Calculated properties

GeSb2Se4 in R3m, sheet, 1 layer; LDA (remark: doubtful); E$_{vac}$ − E$_{CBM}$ 5.04 eV
Ga4AlSb5 in R3m, (11-20) surface, 6.6 Å film; PBE; E$_{vac}$ − E$_{CBM}$ 4.53 eV
ordered Sn$_{0.25}$Ge$_{0.75}$S, 2D form; HSE06 (remark: doubtful); E$_{vac}$ − E$_{CBM}$ 3.18 eV
LuORbS(11-20) slab in R3m, no. 160, 5.5 Å film; HSE06@PBE; E$_{vac}$ − E$_{CBM}$ 2.02 eV
CdPb$_{2}$S$_{2}$Se(10-10) slab in P-3m1, no. 164, 7.1 Å film; PW91; E$_{vac}$ − E$_{CBM}$ 3.95 eV
Ag$_{2}$AsClTl$_{2}$(100) slab in Pmn2$_{1}$, no. 31, 9.2 Å film; PBEsol; E$_{vac}$ − E$_{CBM}$ 3.83 eV
ordered In$_{0.5}$Ga$_{0.5}$S(100) slab in Pmn2$_{1}$, no. 31, 7.5 Å film; r²SCAN+D3(BJ); E$_{vac}$ − E$_{CBM}$ 4.40 eV
MgSe$_{3}$Zn$_{2}$(11-20) slab in P3m1, no. 156, 6.1 Å film; LDA; E$_{vac}$ − E$_{CBM}$ 3.78 eV
AlN in F-43m, (110) surface, 6.2 Å film; PBE0@PBE; E$_{vac}$ − E$_{CBM}$ 2.53 eV; vs measured: AlN (wurtzite, P63mc): electron affinity = 1.9 eV (298 K)
Cl$_{2}$O$_{2}$TiZn in Pmm2, no. 25, 2D form, 3 layers; LDA+U (remark: doubtful); E$_{vac}$ − E$_{CBM}$ 4.99 eV
gallium(II) sulfide (GaS) in R3m, no. 160, 2D form, 1 layer; PBE+D3; E$_{vac}$ − E$_{CBM}$ 3.53 eV
AlBNSb(11-20) slab in P3m1, no. 156, 3.4 Å film; PBEsol; E$_{vac}$ − E$_{CBM}$ 3.19 eV
ZrHfO4 in P2/c, (001) surface, 7.9 Å film; HSE06@PBE; E$_{vac}$ − E$_{CBM}$ 1.71 eV
As$_{3}$Ga$_{2}$In(100) slab in Imm2, no. 44, 6.1 Å film; PBE; E$_{vac}$ − E$_{CBM}$ 4.37 eV
GeSiN2O in Cm, (010) surface, 7.5 Å film; HSEsol; E$_{vac}$ − E$_{CBM}$ 4.38 eV
In$_{2}$MgN$_{4}$Ti(11-20) slab in P-6m2, no. 187, 7.0 Å film; PBEsol; E$_{vac}$ − E$_{CBM}$ 3.89 eV
theta-alumina(001) slab in C2/m, no. 12, 10.9 Å film; PBE+D3; E$_{vac}$ − E$_{CBM}$ 3.82 eV; vs measured: Al2O3 (phase not stated): electron affinity = 1.35 eV
stishovite (SiO2) in P42/mnm, (100) surface, 10.5 Å film; LDA; E$_{vac}$ − E$_{CBM}$ 4.14 eV; vs measured: SiO2 (phase not stated): electron affinity = 0.9 eV
AlN$_{3}$ScY(11-20) slab in P3m1, no. 156, 6.4 Å film; PBEsol; E$_{vac}$ − E$_{CBM}$ 2.06 eV
ordered Li$_{2}$Ge$_{0.5}$Si$_{0.5}$S$_{3}$(010) slab in Cm, no. 8, 17.7 Å film; PBE+D3; E$_{vac}$ − E$_{CBM}$ 3.67 eV
galena (PbS) in Fm-3m, (110) surface, 12.5 Å film; HSEsol; E$_{vac}$ − E$_{CBM}$ 3.42 eV; vs measured: PbS (Fm-3m): electron affinity = 4.6 eV (300 K)
ordered In$_{0.5}$Al$_{0.5}$P(100) slab in P-4m2, no. 115, 18.0 Å film; HSE06@PBE; E$_{vac}$ − E$_{CBM}$ 3.97 eV
aluminum phosphate (AlPO$_{4}$) in P2$_{1}$, no. 4, (001)-oriented surface, 4.5 Å film; LDA; E$_{vac}$ − E$_{CBM}$ 3.02 eV
rhombohedral chromium tribromide, 2D form, 1 layer; rev-vdW-DF2; E$_{vac}$ − E$_{CBM}$ 4.85 eV